Computed values

With r2SCAN shifted to the HSE06 gap, we obtain for BaTc(PO4)2 in No. 12 a 589 nm refractive index along an indicatrix axis inclined at 35° to a of 1.82, a 589 nm refractive index for polarization 38° off the c-axis of 1.83 and a principal refractive index at 589 nm (13° from b) of 1.84.
Calculations on GaSF in No. 156 with r2SCAN+rVV10 shifted to the HSE06 gap yield an ordinary index no at 589 nm (E ⊥ c) of 2.13 and an index of refraction for c-polarized light (589 nm) of 1.82.